Mg4 Se1 Te3 (Cm)
functional: PBEsol
average distance between Te and its 4 nearest neighbours: 2.775 Å
average distance between Se and its 4 nearest neighbours: 2.619 Å